Computed values

[PBE+D3(BJ)] Bi5SbTe6 [P3m1], neutral missing bismuth atom (VBi) (site 2 of 5), calculated in a cell of 36 atoms (remark: doubtful): net spin magnetization integrated over the cell = 0.905 μB
[MACE-MPA-0 (machine-learned potential)] Zn2Hg2S2TeSe [Pm]: excess enthalpy over a mechanical mixture of P3m1 ZnHgSSe and P3m1 ZnHgSTe = 4.029 meV per atom
[GLLB-SC] AlSb: calculated minimum direct band gap = 2.688 eV [experimental value: smallest direct gap 2.2 eV]
[rev-vdW-DF2] SnGeSeTe [P21/m], isolated sheet, 4L: electron affinity χ = 4.2 eV
[LDA] anti-CdI2-type Ti2O, (10-10)-oriented surface, d_slab = 10.3 Å: electron work function = 3.4 eV
[PBE] orthorhombic CuS [Cmcm], (001) surface, 5.5 Å film: γ_surf = 0.6 J/m2
[PBEsol] ordered Ge0.5Si0.5O2 [C2221], (110)-oriented surface, d_slab = 5.0 Å: average nearest-neighbour interatomic distance = 1.672 Å, vertical distance between the film's topmost and bottommost nuclei = 2.374 Å, smallest interatomic separation = 1.637 Å
[PET-OMAD-S (machine-learned potential)] In2Ga2AlP5 [R3m]: C44 = 31.51 GPa, ν_VRH = 0.285, Vickers hardness H_V from an empirical formula = 5.490 GPa, polycrystalline P-wave velocity = 5.426 km s⁻¹, transverse sound velocity v_t of the polycrystalline aggregate = 2.975 km s⁻¹, Debye characteristic temperature from elastic data = 351.0 K